Q: What does DFT (PBEsol) give for a (100) slab of CaCO (about 9 Å thick, with Ge for the outermost C)?
A: The average distance from each atom to its closest neighbor is 1.769 Å, the out-of-plane distance between the outermost atoms is 9.786 Å and the separation between a replacement atom and the closest atom in the rest of the thin film is 1.880 Å.